First-principles data

Calculations on triclinic BiCeBa2O6 (space group P-1, #2) with hybrid DFT (HSE06) yield a calculated band gap Eg of 1.23 eV.
With r²SCAN+rVV10, we obtain for Li4CdGe2Te2Se5 (space group Cc) a mean atomic volume of 25.9 Å³ per atom.
Calculations on PdRuO4 (space group P2/m) with DFT (r2SCAN) yield a mean atomic volume of 10.6 Å³ per atom.
Calculations on the (201) surface plane of tetragonal Ni4ZrGe2 (space group P4_2/mnm, #136) (NSP calculation) with DFT (LDA) yield a γ_surf of 2.18 J m⁻².
Calculations on the (201) surface plane of orthorhombic V2TiLiN4 (space group Cmmm, #65) with DFT (PBEsol) yield a work function φ of 3.75 eV.
Calculations on the (12-1) surface plane of monoclinic BiLaO4 (space group C2/c, #15) with HSE06, as a correction to r²SCAN yield a HSE06 depth of the valence band maximum below the vacuum level of 7.25 eV and a depth of the HSE06 conduction band minimum below the vacuum level of 4.79 eV.
With DFT (r2SCAN), we obtain for rhombohedral NbSc4C4Br (space group R-3m, #166) a mean atomic volume of 14.0 Å³ per atom.
Calculations on tetragonal Ta6Sr4Cs7O20 (space group I4/mmm, #139) with r²SCAN+rVV10 (remark: the magnetic order is undecided) yield a max. atomic moment of 0.04 μB, a magnetisation μ0M of 0.01 T and an unsigned degree of spin polarisation at EF of 14 %.
Calculations on He_i in tetragonal TaKN2 (space group I-42d, #122) with DFT (r2SCAN) yield an E_bind (single He interstitial) of -0.63 eV, a volume change on inserting one He atom of 4.2 Å^3 and a change in total magnetic moment of the cell on adding one He atom of 0.00 μB.
Calculations on α-quartz SiO2 (space group P3_221, #154) with DFT (PBEsol) yield a density ρ of 2.59 g cm⁻³. When it is measured, the density is 2.6 g/cm³ (α-quartz, single crystal).
With r²SCAN+rVV10, we obtain for monoclinic CsSbO2 (space group C2/c, #15) a density ρ of 5.16 g cm⁻³, a ΔE vs. competing phases of -39 meV per atom and a cohesive energy (E_coh) of 4.00 eV atom⁻¹.
Calculations on Ti25Mo5N29 (space group P4/m) with DFT (PBEsol) yield a bulk modulus of 308 GPa.
Calculations on the (10-1) surface plane of triclinic SnAl4O8 (space group P-1, #2) (on: cation) with DFT (r2SCAN) (remark: with the H2O and NH3 split) yield a ΔΔE_ads(H2O − NH3) at a metal/metalloid ion site of -0.39 eV.
With r²SCAN+U, we obtain for monoclinic WLa3O7 (space group P2_1/m, #11) (remark: the crystal is unstable) a decomposition energy per O2 released of 6.74 eV per molecule.
Calculations on KNaBi2Se4 (space group P2/m) with G0W0 with spin-orbit coupling yield a calculated band gap Eg of 1.37 eV.
With DFT (r2SCAN), we obtain for monoclinic TaSc4C4 (space group C2/m, #12) a modulus of rigidity of 112 GPa and a Young's modulus E of 269 GPa.